Simulation summary

A vanadium-on-Cr substitution in CrHfCN (space group No. 8) (1 in every 8 substituted) was studied in HSE06 (remark: doubtful: the moment doesn't fit the electron count, so bands are partly filled on this k-mesh), where its calculated HOMO-LUMO gap equals 0.000 eV, its total spin magnetic moment of the cell equals 1.5 μB and its largest on-site spin moment equals 2.706 μB.